When La2YNi9 in R-3m is calculated with r2SCAN, the formation energy is -0.3 eV/atom.
We ran vdW-DF-C09 on orthorhombic PbAg₂SnS₄ in Imma (remark: doubtful: it includes the strain energy of another functional's geometry) and found that its formation energy is -0.4 eV/atom.
We ran MACE-MPA-0 (machine-learned potential) on trigonal Pb₃Nb₂ZrO₉ in P3̄m1 and found that its formation energy is -2.2 eV/atom.
When tetragonal Sr₂PtAuIn₁₂ in I4/mmm is calculated with mBEEF, the formation energy is -0.4 eV/atom.